Simulation summary

r²SCAN+rVV10 run on H-terminated Si(100)-(2×1) with one H per dimer atom, reaction Si-H* + Ta(NMe2)5 → Si-NMe2* + TaH(NMe2)4 (ligand's swap with surface hydrogen), cell area 1.18 nm² (remark: not checked against measurements) finished: transition-state energy above the adsorbed reactants = 1.27 eV, relative energy of the TS (separated reactants = 0) = 0.47 eV, reverse barrier from the adsorbed products = 0.31 eV, effective barrier with desorption included (largest climb from any state to a later one along the reaction path) = 1.27 eV
rev-vdW-DF2//r²SCAN+rVV10 run on non-crystalline SiO₂ bearing 4.1 fluorine atoms per nm², etch step (*O)2SiF2 + COF2(g) → (*O)SiF3 + *OCOF (COF2 breaking the Si-O back bond; once the site has reacted with 1 HF), at the silicon atom that originally has 1.56 and 1.57 Å Si-F bonds and 1.60 and 1.60 Å Si-O bonds, losing the 1.60 Å bond, 1.45 nm² per cell (remark: r2SCAN+rVV10 missed its lab check on barriers; one patch of a glass that a learned potential made; one site of one small amorphous model; the surface is metastable, as it has a lower form) finished: intrinsic activation barrier (referenced to the adsorbed reactants) = 1.77 eV, relative TS energy (separated reactants = 0) = 1.40 eV, activation energy of the reverse reaction = 1.93 eV, overall reaction barrier, taken as the greatest climb from any state to one after it = 1.77 eV